crystal, space group, case, functional, ∫(ρ↑ − ρ↓) dV over the atom's Voronoi cell [electrons]
diamond cubic Si, Fd-3m, "C on Si's site next to interstitial Cr, charge 0, spin 2, about Cs symmetry, nucleus: Si with 3 Si at 2.31 to 2.36 Å and 1 Cr at 2.39 Å, 2.39 Å from the atom with the most spin", PBEsol on HSE06 geometries, -0.023